DFT results

acetylacetone (enol) adsorbed on Ru(0001), with a quarter layer of O in hcp hollows (2×2), molecular adsorption, coverage 0.99 nm⁻²
functional: r2SCAN+rVV10
shortest interfacial O-Ru bond, adsorbate O to substrate Ru: 2.17 Å
r_min(H···O), hydrogen bond O–H···O with adsorbate as H donor: 2.07 Å
largest Δd(O-H) on adsorption: -0.052 Å
largest Δd(C-O) on adsorption: 0.015 Å
maximum change in C–C bond length upon adsorption: -0.013 Å